Calculated properties

Cd3B2Sn3C2 (space group P-6m2) by PBE => mean atomic volume 18.4 Å³/atom
orthorhombic ordered Si$_{0.5}$Ge$_{0.5}$ (space group Imm2) by GFN1-xTB (tight binding) => mean atomic volume 23.1 Å³/atom